{"compound": "SiHCl2 adsorbed on Co/Si-terminated CoSi2(110)", "method": "rev-vdW-DF2", "closest Si(ads)–Co(surf) contact [Å]": 2.27, "minimum Si(ads)-Si(surf) bond distance [Å]": 2.35, "closest H(ads)–Co(surf) contact [Å]": 1.59, "maximum Cl–Si bond distance in the adsorbate [Å]": 2.07, "d(Si–H) in the adsorbate [Å]": 1.69}